Hf₄InN₃ in #194, neutral missing indium atom, In-rich regime by r2SCAN => formation energy E_f 2.41 eV
Ir₃TiMg₂ in #65 by r2SCAN => magnetic moment per atom 0.00 μB/atom
SrRe2O8 in P-3m1 by r2SCAN => elastic shear modulus 10 GPa, Young's modulus 25 GPa
CdHg₂MgTe₄ in #121 by HSE06 => computed minimum vertical gap between the valence and conduction bands 1.11 eV